Computed values

P-6m2 MoC(10-11)/Pnma Sb2S3(100) by r2SCAN+rVV10 with HSE06 band edges (remark: this method failed a lab check: a barrier's change between two metals on one substrate) => electron Schottky barrier 0.954 eV, hole Schottky barrier 0.831 eV
R-3m Bi2Te3(0001)/R-3c Fe2O3(0001) by r2SCAN+rVV10 with HSE06 band edges => valence band offset Ev(film) − Ev(substrate) 0.697 eV, conduction band offset Ec(film) − Ec(substrate) -2.48 eV